Computed values

r²SCAN gives ScGa₂Al₃ (C2/c) a Sc 3d electron count per atom (filled states) of 2.1, an occupied Sc 3d band center relative to the Fermi level of -2.03 eV, a Ga 4s electron count per atom (filled states) of 1.1, an occupied Ga 4s band center relative to the Fermi level of -6.54 eV, a Ga 4p electron count per atom (filled states) of 2.2 and an occupied Ga 4p band center relative to the Fermi level of -3.82 eV.
r²SCAN+rVV10 gives CsTl(SH)₂ (I4/m) a Cs 5p electron count per atom (filled states) of 5.9, a centre of gravity of the occupied Cs 5p states with respect to the top of the valence band of -7.59 eV, a Tl 6s electron count per atom (filled states) of 1.9, a centre of gravity of the occupied Tl 6s states with respect to the top of the valence band of -4.14 eV, a Tl 6p electron count per atom (filled states) of 1.0 and a H 1s electron count per atom (filled states) of 0.5.
r²SCAN gives ZrCoZnAl (F4̄3m) a Zr 4d electron count per atom (filled states) of 3.6, an occupied Zr 4d band center relative to the Fermi level of -2.65 eV, a Co 3d electron count per atom (filled states) of 7.9, an occupied Co 3d band center relative to the Fermi level of -2.14 eV, a Zn 3d electron count per atom (filled states) of 9.9 and an occupied Zn 3d band center relative to the Fermi level of -8.09 eV.
r²SCAN gives Y₂ScPtGa₃Ge₂ (Amm2) a Ge 4p electron count per atom (filled states) of 3.0 and an occupied Ge 4p band center relative to the Fermi level of -3.27 eV.
r²SCAN+U predicts that Ra₂CuTeO₆ (C2/m) has a Cu 3d electron count per atom (filled states) of 9.2, a centre of gravity of the occupied Cu 3d states with respect to the top of the valence band of -3.36 eV, a Te 5s electron count per atom (filled states) of 0.7, a centre of gravity of the occupied Te 5s states with respect to the top of the valence band of -9.19 eV, a Te 5p electron count per atom (filled states) of 1.2 and a centre of gravity of the occupied Te 5p states with respect to the top of the valence band of -5.10 eV.
r²SCAN gives Sr₂In₅Sn (I4mm) an In 5s electron count per atom (filled states) of 1.3, an occupied In 5s band center relative to the Fermi level of -5.15 eV, an In 5p electron count per atom (filled states) of 2.1, an occupied In 5p band center relative to the Fermi level of -2.50 eV, a Sn 5s electron count per atom (filled states) of 1.5 and an occupied Sn 5s band center relative to the Fermi level of -6.97 eV.
r²SCAN gives Na₂LiIrO₄ (P2/m) an Ir 5d electron count per atom (filled states) of 6.4, a centre of gravity of the occupied Ir 5d states with respect to the top of the valence band of -4.08 eV, an O 2p electron count per atom (filled states) of 5.0 and a centre of gravity of the occupied O 2p states with respect to the top of the valence band of -3.39 eV.
r²SCAN+rVV10 gives TlBeCl3 (C2/m) a Tl 6s electron count per atom (filled states) of 1.9, a centre of gravity of the occupied Tl 6s states with respect to the top of the valence band of -2.58 eV, a Tl 6p electron count per atom (filled states) of 0.7, a Cl 3p electron count per atom (filled states) of 5.4 and a centre of gravity of the occupied Cl 3p states with respect to the top of the valence band of -1.89 eV.
r²SCAN+rVV10 predicts that La₃PTe₂ (C2/c) has a La 5d electron count per atom (filled states) of 2.1, a La 4f electron count per atom (filled states) of 0.2, an occupied La 4f band center relative to the Fermi level of -2.26 eV, a P 3p electron count per atom (filled states) of 3.8, an occupied P 3p band center relative to the Fermi level of -2.69 eV and a Te 5s electron count per atom (filled states) of 1.6.
r²SCAN gives ZnAu₂F₈ (P2₁/c) a Zn 3d electron count per atom (filled states) of 9.9, a centre of gravity of the occupied Zn 3d states with respect to the top of the valence band of -3.55 eV, an Au 5d electron count per atom (filled states) of 8.6, a centre of gravity of the occupied Au 5d states with respect to the top of the valence band of -2.67 eV, a F 2p electron count per atom (filled states) of 5.6 and a centre of gravity of the occupied F 2p states with respect to the top of the valence band of -3.06 eV.
r²SCAN+rVV10 predicts that ordered Hf₀.₇₅Zr₀.₂₅Se₂ (R3̄m) has a Hf 5d electron count per atom (filled states) of 2.7, a Zr 4d electron count per atom (filled states) of 2.6, a Se 4p electron count per atom (filled states) of 4.5 and a centre of gravity of the occupied Se 4p states with respect to the top of the valence band of -2.56 eV.
r²SCAN predicts that Eu₂Ni₂Al₃ (C2/m) has a Eu 5d electron count per atom (filled states) of 1.8, an occupied Eu 5d band center relative to the Fermi level of -2.30 eV, a Eu 4f electron count per atom (filled states) of 6.8, an occupied Eu 4f band center relative to the Fermi level of -0.41 eV, a Ni 3d electron count per atom (filled states) of 8.9 and an occupied Ni 3d band center relative to the Fermi level of -1.98 eV.
r²SCAN predicts that NiAu₁₄Sn (Amm2) has a Sn 5p electron count per atom (filled states) of 2.9 and an occupied Sn 5p band center relative to the Fermi level of -4.54 eV.
r²SCAN predicts that AgSb (P1̄) has an Ag 4d electron count per atom (filled states) of 9.8, an occupied Ag 4d band center relative to the Fermi level of -4.95 eV, a Sb 5s electron count per atom (filled states) of 1.8, an occupied Sb 5s band center relative to the Fermi level of -9.33 eV, a Sb 5p electron count per atom (filled states) of 3.5 and an occupied Sb 5p band center relative to the Fermi level of -3.13 eV.
r²SCAN predicts that Hf2CoIrSb2 (Pm) has a Sb 5s electron count per atom (filled states) of 1.5, a centre of gravity of the occupied Sb 5s states with respect to the top of the valence band of -10.27 eV, a Sb 5p electron count per atom (filled states) of 3.6 and a centre of gravity of the occupied Sb 5p states with respect to the top of the valence band of -3.76 eV.
r²SCAN gives hexagonal CrSi₂ a Cr 3d electron count per atom (filled states) of 5.6, a centre of gravity of the occupied Cr 3d states with respect to the top of the valence band of -2.35 eV, a Si 3p electron count per atom (filled states) of 2.7 and a centre of gravity of the occupied Si 3p states with respect to the top of the valence band of -5.52 eV.
r²SCAN+U gives KCdNpBr₆ (P3̄1c) a K 3p electron count per atom (filled states) of 6.0, a centre of gravity of the occupied K 3p states with respect to the top of the valence band of -13.17 eV, a Cd 4d electron count per atom (filled states) of 10, a centre of gravity of the occupied Cd 4d states with respect to the top of the valence band of -8.15 eV, a Np 6d electron count per atom (filled states) of 1.7 and a Np 5f electron count per atom (filled states) of 4.2.
r²SCAN+U predicts that SrMnNpO₅ (P1̄) has an O 2p electron count per atom (filled states) of 4.8 and a centre of gravity of the occupied O 2p states with respect to the top of the valence band of -3.27 eV.
r²SCAN predicts that Ca₂Pt₄AgSn₃ (P4̄m2) has a Sn 5p electron count per atom (filled states) of 3.0 and an occupied Sn 5p band center relative to the Fermi level of -3.60 eV.
r²SCAN predicts that La₄RhInGe₄ (C2/m) has a La 5d electron count per atom (filled states) of 2.1, an occupied La 5d band center relative to the Fermi level of -2.18 eV, a La 4f electron count per atom (filled states) of 0.2, an occupied La 4f band center relative to the Fermi level of -1.56 eV, a Rh 4d electron count per atom (filled states) of 8.3 and an occupied Rh 4d band center relative to the Fermi level of -2.46 eV.
r²SCAN+U predicts that CsMo2O2(PO4)(P2O7) (P2/c) has an O 2p electron count per atom (filled states) of 4.9 and a centre of gravity of the occupied O 2p states with respect to the top of the valence band of -3.92 eV.
r²SCAN+rVV10 predicts that Cs₂HgZn₂Br₆ (P1̄) has a Cs 5p electron count per atom (filled states) of 6.0, a centre of gravity of the occupied Cs 5p states with respect to the top of the valence band of -7.02 eV, a Hg 5d electron count per atom (filled states) of 10, a centre of gravity of the occupied Hg 5d states with respect to the top of the valence band of -4.27 eV, a Zn 3d electron count per atom (filled states) of 10 and a centre of gravity of the occupied Zn 3d states with respect to the top of the valence band of -5.87 eV.
r²SCAN predicts that Mg₂In₃Ga₂ (P1̄) has a Ga 4p electron count per atom (filled states) of 2.5 and an occupied Ga 4p band center relative to the Fermi level of -3.22 eV.
r²SCAN+rVV10 predicts that C₅H₆CdCl₃N₃O₂ (C2/c) has a N 2p electron count per atom (filled states) of 3.1, a centre of gravity of the occupied N 2p states with respect to the top of the valence band of -6.40 eV, a H 1s electron count per atom (filled states) of 0.6, a centre of gravity of the occupied H 1s states with respect to the top of the valence band of -6.74 eV, a Cl 3p electron count per atom (filled states) of 5.7 and a centre of gravity of the occupied Cl 3p states with respect to the top of the valence band of -1.45 eV.